First-principles data

N at the Σ3 (111)[1-10] symmetric tilt grain boundary (coherent twin) in fcc Rh, 1.33 solute atoms per nm² by DFT-r2SCAN (remark: this method missed its lab check; the solute's site lies off the boundary plane) => ΔE_seg of the lowest-energy segregation site vs. the most stable bulk Rh site (negative = favourable) 0.00 eV